Calculated properties

In6Sc5 [Immm] | PBEsol | cell volume per atom: 22.6 Å³ per atom
MoCu8Ag16P7Se32 [P1] | r2SCAN | cell volume per atom: 23.0 Å³ per atom
Mg2SeS [I-42d] | r2SCAN | cell volume per atom: 24.4 Å³ per atom
GaAuLi [P-6m2] | r2SCAN | cell volume per atom: 16.3 Å³ per atom
VHf8Zn7F48 [R-3] | PBE0 | cell volume per atom: 16.4 Å³ per atom
Ni7ZnMg24O32 [Pm-3m] | r2SCAN+U | cell volume per atom: 9.2 Å³ per atom
ZnZr5Sb3 [P6_3/mcm] | r2SCAN | cell volume per atom: 21.0 Å³ per atom
Ta16NiBa7O48 [Cm], spin-paired calculation | B3LYP | cell volume per atom: 15.9 Å³ per atom